Calculations on Ga2MnWO8 (Cmmm) with HSEsol yield a harmonic mean of the directional hole effective masses of 1.696 m_0 and a largest single-site spin moment (m_max) of 2.734 μB.

Calculations on Ca2SiGeO6 (Fm-3m) with DFT-PBEsol yield a harmonic mean of the directional hole effective masses of 0.881 m_0, an arithmetic mean of the Voigt and Reuss shear moduli of 141.8 GPa, a VRH Young's modulus of 347.5 GPa, a maximum zone-centre phonon frequency ω_max of the modelled cell of 896.3 cm-1, a ν_H of 0.225 and a longitudinal sound speed in the polycrystalline material of 9.210 km/s.

Calculations on ordered Ga0.5Al0.5P0.5Sb0.5 (Cm) with DFT-PBEsol (remark: doubtful: the gap is so narrow that the bands may be inverted) yield a harmonic mean of the directional hole effective masses of 0.209 m_0.

Calculations on K4ZnSb2 (R-3m) with DFT-PBEsol (remark: doubtful) yield a harmonic mean of the directional hole effective masses of 1.629 m_0.

With DFT-r2SCAN, we obtain for Al3GaSb2As2 (Cmm2) a harmonic mean of the directional hole effective masses of 0.193 m_0, an arithmetic mean of the Voigt and Reuss shear moduli of 38.37 GPa, a VRH Young's modulus of 95.91 GPa, a mixing enthalpy with respect to P-43m Al3GaSb4 and P-43m Al3GaAs4 of 38.63 meV per atom, a ν_H of 0.250 and an empirical-model Hv of 5.794 GPa.

Calculations on Sc2BiSbO8 (Immm) with DFT-PBEsol yield a harmonic mean of the directional hole effective masses of 1.590 m_0, an arithmetic mean of the Voigt and Reuss shear moduli of 81.05 GPa, a VRH Young's modulus of 210.0 GPa, a maximum zone-centre phonon frequency ω_max of the modelled cell of 710.7 cm-1, a mixing enthalpy with respect to Cmmm ScBiO4 and Cmmm ScSbO4 of 1.644 meV per atom and a ν_H of 0.295.

With DFT-r2SCAN, we obtain for InGa2P2Sb (Imm2) (remark: doubtful) a harmonic mean of the directional hole effective masses of 0.129 m_0.

Calculations on Rb2AsOF5 (I4mm) with DFT-r2SCAN (remark: doubtful) yield a harmonic mean of the directional hole effective masses of 4.003 m_0.

Calculations on ordered Sr0.5Ca0.5Y2O4 (F-43m) with LDA (VWN) yield a harmonic mean of the directional hole effective masses of 1.585 m_0.

Calculations on MgLa2SiO6 (I4/m) with DFT-r2SCAN yield a harmonic mean of the directional hole effective masses of 1.519 m_0.

With DFT (LDA), we obtain for half-Heusler HfRhAs (remark: doubtful: the gap is so narrow that the bands may be inverted) a harmonic mean of the directional hole effective masses of 0.198 m_0.

Calculations on CuAuAl2Se4 (I-4) with DFT-PBEsol yield a harmonic mean of the directional hole effective masses of 0.259 m_0, an arithmetic mean of the Voigt and Reuss shear moduli of 21.72 GPa, a VRH Young's modulus of 59.16 GPa, a maximum zone-centre phonon frequency ω_max of the modelled cell of 361.0 cm-1, a ν_H of 0.362 and a longitudinal sound speed in the polycrystalline material of 4.160 km/s.

Calculations on KLi2AgI4 (Aem2) with DFT-PBEsol (remark: doubtful) yield a harmonic mean of the directional hole effective masses of 2.378 m_0.

Calculations on a two-dimensional structure of BSe (Fmm2) (2 layers) with rVV10 yield a harmonic mean of the directional hole effective masses of 4.548 m_0.

Calculations on Sn2OFBr (Cmme) with MS-B86bl yield a harmonic mean of the directional hole effective masses of 1.573 m_0.

Calculations on Sn3SiO8 (P3m1) with DFT-PBEsol yield a harmonic mean of the directional hole effective masses of 2.976 m_0.